Simulation summary

| formula | system | functional | ¹⁷O Fermi contact term [MHz] | ¹⁷O anisotropic hfi parameter (A∥ − a)/2 [MHz] | e²qQ/h for ¹⁷O [MHz] | quadrupole asymmetry parameter | net unpaired spin inside the atomic Voronoi polyhedron [electrons] | s-projected spin magnetization within the atom's PAW sphere [electrons] |
|---|---|---|---|---|---|---|---|---|
| m-HfO2 | Hf-site Zr neighboring Hf-site In, charge +1, spin 1, about C1 symmetry, nucleus: O with 2 Hf at 2.07 to 2.11 Å and 1 O at 2.32 Å, 2.98 Å from the atom with the most spin | hybrid DFT (HSE06) | -24.4 | -47.9 | -11.4 | 0.30 | 0.615 | 0.010 |